- PtNiAl2 in Fm-3m, (110) face, 4.2 Å thin film: DFT-HSE06 calculated VBM–CBM gap 0.0 eV
- RbLiZnO2 in C2/m, (110) surface, 12.7 Å film: DFT-HSE06 calculated VBM–CBM gap 2.9 eV
- VPd2NiGe2 in P21/m, (100) surface, 6.2 Å film: DFT-HSE06 calculated VBM–CBM gap 0.0 eV
- δ-Al3Ni2 in P-3m1, (11-20) face, 6.0 Å thin film: DFT-PBEsol calculated VBM–CBM gap 0.0 eV
- TaNbWMo3 in P21/m: HSEsol calculated VBM–CBM gap 0.0 eV
- CaSn2, (10-10) thin film, approx. thickness 12 Å, Pb instead of the outermost Sn: DFT-PBEsol calculated VBM–CBM gap 0.0 eV
- HfZr2S3Te3 in P1, 2D sheet, thickness of 3 layers: r2SCAN+D3(BJ) (remark: doubtful: so small a gap may close between the k-points) calculated VBM–CBM gap 0.0 eV
- PtSbAs in P2_1/c, (001) face, 9.4 Å thin film: HISS calculated VBM–CBM gap 0.0 eV